First-principles data

We ran DFT-LDA on InN₃Sc₂ [I4/mmm] and found that its calculated Eg^dir is 0.461 eV.
We ran DFT-LDA on CoCuO4 [Amm2] and found that its calculated bandgap energy is 0.0 eV.
We ran DFT (r2SCAN) on BaSr2Nb3O9 [P4/mmm] (+2.4% biaxial strain in the (110) plane, other dimensions held) (remark: doubtful) and found that its energy relative to the unstrained structure is 18.43 meV/atom.
When a sheet of BiSbS3 is calculated with DFT (PBE), the mean distance to the closest neighbouring atom is 2.755 angstrom, the thickness between the outermost atoms is 6.579 angstrom, the lattice parameter a is 3.987 angstrom and the average distance from the S site to its first coordination shell is 2.834 angstrom.
When Ni₄O₅Zn [Immm] (+3% biaxial strain parallel to (001), zero out-of-plane strain) is calculated with DFT (PBE) (remark: doubtful), the density of states within about 0.2 eV of the Fermi energy is 0.222 states/eV per atom and the spin polarisation near the Fermi level is 9.08 %.
When MoS₂Se₂Ti [P-6m2] is calculated with MACE-MPA-0 (machine-learned potential) (remark: doubtful: it includes the strain energy of another functional's geometry), the formation enthalpy is -0.9 eV/atom.
When In₃N₇Sc₄ [C2/m] (uniaxial strain ε = +1% along [010]) is calculated with DFT (PBE), the distance from nitrogen to the furthest atom in its first coordination sphere is 2.355 angstrom and the strain averaged over the two transverse directions is -0.280 %.
When Cd₄SSeTe₂ [Pm] (+2.4% biaxial strain parallel to (001), zero out-of-plane strain) is calculated with DFT (r2SCAN), the mean distance to the closest neighbouring atom is 2.693 angstrom, the shortest S–X distance (X in the first shell) is 2.591 angstrom and the distance from sulfur to the furthest atom in its first coordination sphere is 2.684 angstrom.
We ran DFT (PBEsol) on Al₄As₂PSb [P3m1] and found that its orientationally averaged effective hole mass (harmonic average) is 0.271 m0, its G_Hill is 35.98 GPa, its E_VRH is 91.94 GPa, its elastic modulus C11 is 121.8 GPa and its elastic modulus C12 is 46.95 GPa.
We ran PBE+U on EuAl2S4 [Cccm] and found that its maximum spin magnetic moment on a single atom is 6.740 μB.
When AlAs₃Ga₂ [Imm2] (uniaxial strain ε = +1.6% along [010]) is calculated with DFT (PBEsol), the lattice parameter a is 4.024 angstrom, the unit cell dimension b is 12.26 angstrom, the c is 5.640 angstrom, the density ρ is 4.668 g/cm³, the mean distance to the closest neighbouring atom is 2.464 angstrom and the shortest As–X distance (X in the first shell) is 2.459 angstrom.
When Al₄AsP₂Sb [Pm] is calculated with DFT (PBE) (remark: doubtful), the total (electronic + ionic) dielectric constant is 12.